compound, space group, system, functional, ΔE_f [eV]
hexagonal Mg₂Sn, P6̄2m, "neutral Mg vacancy (V_Mg) (next to 8 Mg and 4 Sn), 36-atom cell, Sn-rich", MACE-MPA-0 (machine-learned potential), 0.38
cubic ZnSe, -, "neutral Se vacancy (V_Se), 32-atom cell, Zn-rich", PET-OMat-S+D3(BJ) (machine-learned potential), 2.26